Calculated properties

Crystal; Case; Theory; Remark; Result
amorphous SiO2 with 4.1 F/nm²; ligand transfer F* + SiCl4 → Cl* + SiFCl3, which hands Cl to a top Si atom (originally bonded to 3 O and 1 F), 1.45 nm² cell; transition-state theory on r2SCAN+rVV10; "this method missed its lab check on barriers; one patch of a glass that a learned potential made"; "log10 of the reaction rate per free site (s⁻¹) from the gas at 1 Torr and 150 °C -18.8; log10 of the reaction rate per free site (s⁻¹) from the gas at 1 Torr and 250 °C -15.0; log10 of the reaction rate per free site (s⁻¹) from the gas at 1 Torr and 350 °C -12.4; log10 of the rate constant (s⁻¹) from the adsorbed state at 150 °C -13.4; log10 of the rate constant (s⁻¹) from the adsorbed state at 250 °C -8.6; log10 of the rate constant (s⁻¹) from the adsorbed state at 350 °C -5.3"
unpassivated, adsorbate-free Si(001) surface, 2×1; reaction GeH4(g) → GeH3* + H* (dissociative adsorption) at neighbouring atoms of two dimers in one row (bare Si and bare Si), 2.36 nm² cell; transition-state theory on HSE06-D3(BJ)//r2SCAN+rVV10; r2SCAN+rVV10 missed its lab check on barriers; "log10 of the reaction rate per free site in s⁻¹ from the gas at 1 Torr and 400 °C 4.0; log10 of the reaction rate per free site in s⁻¹ from the gas at 1 Torr and 600 °C 3.8; log10 of the reaction rate per free site in s⁻¹ from the gas at 1 Torr and 800 °C 3.7; log10 of the reaction rate per free site in s⁻¹ from the gas at 1 Torr and 1000 °C 3.7; log10 of the rate constant in s⁻¹ from the adsorbed state at 400 °C 9.9; log10 of the rate constant in s⁻¹ from the adsorbed state at 600 °C 10.4"
otherwise H-terminated Si(110); reaction SiHCl3(g) → SiHCl2* + Cl* (dissociative adsorption) at two bonded surface atoms (bare Ge and bare Ge), 1.25 nm² cell; transition-state theory on HSE06-D3(BJ)//r2SCAN+rVV10; r2SCAN+rVV10 missed its lab check on barriers; "log10 of the reaction rate per free site in s⁻¹ from the gas at 1 Torr and 400 °C 0.9; log10 of the reaction rate per free site in s⁻¹ from the gas at 1 Torr and 600 °C 0.9; log10 of the reaction rate per free site in s⁻¹ from the gas at 1 Torr and 800 °C 1.0; log10 of the reaction rate per free site in s⁻¹ from the gas at 1 Torr and 1000 °C 1.1; log10 of the rate constant in s⁻¹ from the adsorbed state at 400 °C 8.4; log10 of the rate constant in s⁻¹ from the adsorbed state at 600 °C 9.1"
otherwise Cl-passivated Ge(001)-2×1 surface; reaction SiH3CH3(g) → SiH2CH3* + H* (dissociative adsorption) at the two atoms of one dimer (bare Ge and bare Ge), 2.56 nm² cell; transition-state theory on HSE06-D3(BJ)//r2SCAN+rVV10; r2SCAN+rVV10 missed its lab check on barriers; "log10 of the reaction rate per free site in s⁻¹ from the gas at 1 Torr and 300 °C 3.3; log10 of the reaction rate per free site in s⁻¹ from the gas at 1 Torr and 400 °C 3.1; log10 of the reaction rate per free site in s⁻¹ from the gas at 1 Torr and 500 °C 2.9; log10 of the rate constant in s⁻¹ from the adsorbed state at 300 °C 5.8; log10 of the rate constant in s⁻¹ from the adsorbed state at 400 °C 6.8; log10 of the rate constant in s⁻¹ from the adsorbed state at 500 °C 7.6"